At the r2SCAN+rVV10 level, a shorted metal-ferroelectric-metal structure of Pca2_1 Hf$_{0.5}$Zr$_{0.5}$O$_{2}$(001) with Ti-terminated TiN(111) as top and bottom electrodes (8 cation planes thick, ordered alloy, rock-salt TiN strained to fit the film, abrupt single-domain model, polarization counted from cubic fluorite, with V in place of all the outermost cations and 1/2 O added for each outermost cation at its top interface, polarized away from the top interface, at the interface that the polarization points toward) (remark: not checked against measurements; some inner layers became distorted; the film reconstructed here) shows a number of contacts from film Zr to electrode Ti, normalized by interface area of 13.9 per nm², a shortest Zr(film)–Ti(electrode) distance of 2.93 Å and an average Zr–Ti contact length (Zr in the film, Ti in the electrode) of 3.39 Å.